Computed values

compound & method & remark & result \\
\hline
B1 MgO(100)/hexagonal MoTe$_2$(0001) interface, fit 2 & r2SCAN+rVV10 & - & ideal work of separation 0.422 J/m2; closest atomic contact across the interface 3.22 Å; interfacial dipole energy -0.121 eV \\
Fm-3m Ag(100) on R-3m NaYS2(10-14) & r2SCAN+rVV10 & this method failed a lab check: work of separation & ideal work of separation 0.757 J/m2 \\
tetragonal TiAl(110)/orthorhombic RuB$_2$(001) interface, fit 4 & r2SCAN+rVV10 & - & ideal work of separation 4.42 J/m2; closest atomic contact across the interface 2.23 Å; contact potential difference (CPD) 0.672 eV \\
CrSi2-type TaGe$_2$(0001)/orthorhombic As$_2$O$_5$(101) interface & r2SCAN+rVV10 & this method failed a lab check: work of separation & ideal work of separation 2.16 J/m2 \\
cubic PtSn$_2$(111)/cubic LuRh$_2$(111) interface & r2SCAN+rVV10 & - & ideal work of separation 2.42 J/m2; closest atomic contact across the interface 2.54 Å; contact potential difference (CPD) 0.487 eV \\
K(110) bonded to C-terminated W$_2$C(110) & r2SCAN+rVV10 & - & ideal work of separation 1.28 J/m2; work of adhesion (capped at twice the metal surface energy) 0.265 J/m2; θ$_c$ 0 degrees; interfacial separation 1.90 Å \\
L-Mg$_2$NF(101)/tetragonal LaOF(101) interface, fit 4 & r2SCAN+rVV10 & - & ideal work of separation 0.740 J/m2; closest atomic contact across the interface 2.01 Å; interfacial dipole energy 0.219 eV \\
cubic ZnSe(100)/rhombohedral Ca$_2$PI(10$\bar{1}$4) interface, fit 2 & r2SCAN+rVV10 & - & ideal work of separation 0.656 J/m2; closest atomic contact across the interface 2.28 Å; interfacial dipole energy 1.03 eV \\
I-42d CuInS2(101) on Pnnm RuAs2(010), fit 2 & r2SCAN+rVV10 & - & ideal work of separation 0.903 J/m2; closest atomic contact across the interface 2.25 Å; interfacial dipole energy 0.265 eV \\
hexagonal WC(11$\bar{2}$0)/trigonal PtSe$_2$(0001) interface & r2SCAN+rVV10 & - & ideal work of separation 1.40 J/m2; closest atomic contact across the interface 2.52 Å; contact potential difference (CPD) -0.207 eV \\
Cmcm ZrGe2(010) on Amm2 BaTiO3(010) & r2SCAN+rVV10 & this method failed a lab check: work of separation & ideal work of separation 1.58 J/m2 \\
face-centered cubic Pd(111)/orthorhombic MgB$_7$(011) interface & r2SCAN+rVV10 & this method failed a lab check: work of separation & ideal work of separation 3.77 J/m2 \\
cubic LaZn(110)/cubic CoSi$_2$(110) interface, fit 2 & r2SCAN+rVV10 & - & ideal work of separation 2.84 J/m2; closest atomic contact across the interface 2.47 Å; contact potential difference (CPD) -1.83 eV \\
Pm-3m CsPbCl3(110) on Fd-3m Ge(110), fit 2 & r2SCAN+rVV10 & - & ideal work of separation 0.524 J/m2; closest atomic contact across the interface 2.34 Å; interfacial dipole energy -0.349 eV \\
tetragonal MoSi$_2$(110)/tetragonal La$_2$O$_2$Te(103) interface, fit 4 & r2SCAN+rVV10 & this method failed a lab check: work of separation & ideal work of separation 1.27 J/m2 \\
cubic NaCl(100)/tetragonal K$_2$HgO$_2$(001) interface & r2SCAN+rVV10 & - & ideal work of separation 0.358 J/m2; closest atomic contact across the interface 2.98 Å; interfacial dipole energy 2.08 eV \\
hexagonal WS$_2$(0001)/cubic PbSe(111) interface & r2SCAN+rVV10 & - & ideal work of separation 0.258 J/m2; closest atomic contact across the interface 3.25 Å; interfacial dipole energy 0.462 eV \\
orthorhombic Bi$_2$GeO$_5$(100)/trigonal CaI$_2$(0001) interface & r2SCAN+rVV10 & - & ideal work of separation 0.236 J/m2; closest atomic contact across the interface 3.39 Å; interfacial dipole energy 0.383 eV \\
Os(0001) on Sb2O3(100) (valentinite structure) & r2SCAN+rVV10 & this method failed a lab check: a work of adhesion's change between two substrates & ideal work of separation 0.870 J/m2; work of adhesion (capped at twice the metal surface energy) 0.867 J/m2; θ$_c$ 140 degrees \\
cubic ThO$_2$(110)/trigonal Si$_3$N$_4$(10$\bar{1}$0) interface & r2SCAN+rVV10 & - & ideal work of separation 2.25 J/m2; closest atomic contact across the interface 1.63 Å; interfacial dipole energy -2.85 eV \\
Pb(111) bonded to W$_2$C(101) & r2SCAN+rVV10 & - & ideal work of separation 2.07 J/m2; work of adhesion (capped at twice the metal surface energy) 0.931 J/m2; θ$_c$ 0 degrees; interfacial separation 2.17 Å \\
P63/mmc Tc(10-11) on Cmcm ZrSi(111) & r2SCAN+rVV10 & - & ideal work of separation 4.81 J/m2; closest atomic contact across the interface 2.46 Å; contact potential difference (CPD) 0.624 eV \\
P2/c ScTaO4(110) on R-3 ZnTiO3(10-14) & r2SCAN+rVV10 & - & ideal work of separation 1.76 J/m2; closest atomic contact across the interface 1.98 Å; interfacial dipole energy 0.136 eV \\
Fm-3m Al(100) on Fm-3m LaSb(100) & r2SCAN+rVV10 & - & ideal work of separation 1.07 J/m2; closest atomic contact across the interface 2.83 Å; contact potential difference (CPD) 0.523 eV \\
face-centered cubic Al(100)/tetragonal LaCuOS(001) interface & r2SCAN+rVV10 & this method failed a lab check: work of separation & ideal work of separation 2.11 J/m2 \\
monoclinic NdS$_2$(100)/cubic GaAs(100) interface & r2SCAN+rVV10 & - & ideal work of separation 0.989 J/m2; closest atomic contact across the interface 2.57 Å; interfacial dipole energy 0.0261 eV \\
tetragonal SrS$_2$(001)/tetragonal GeO$_2$(100) interface, fit 2 & r2SCAN+rVV10 & - & ideal work of separation 0.916 J/m2; closest atomic contact across the interface 2.41 Å; interfacial dipole energy -1.89 eV \\
rhombohedral GeTe(11$\bar{2}$0)/monoclinic InTaO$_4$(110) interface & r2SCAN+rVV10 & - & ideal work of separation 0.731 J/m2; closest atomic contact across the interface 1.86 Å; interfacial dipole energy 0.0769 eV \\
Fd-3m LuRh2(110) on Fm-3m Cu(100), fit 4 & r2SCAN+rVV10 & - & ideal work of separation 3.57 J/m2; closest atomic contact across the interface 2.43 Å; contact potential difference (CPD) -0.180 eV \\
Ir(111) bonded to β-gallia-type Al$_2$O$_3$(100) & r2SCAN+rVV10 & this method failed a lab check: a work of adhesion's change between two substrates & ideal work of separation 0.700 J/m2; work of adhesion (capped at twice the metal surface energy) 0.703 J/m2; θ$_c$ 139 degrees \\
P4/mmm FePd(001) on Fm-3m Cu(110), fit 3 & r2SCAN+rVV10 & - & ideal work of separation 3.48 J/m2; closest atomic contact across the interface 2.37 Å; contact potential difference (CPD) -0.0866 eV \\
P63mc AlN(10-10) on Pna21 BeSiN2(010) & r2SCAN+rVV10 & - & ideal work of separation 2.58 J/m2; closest atomic contact across the interface 1.80 Å; interfacial dipole energy -0.859 eV \\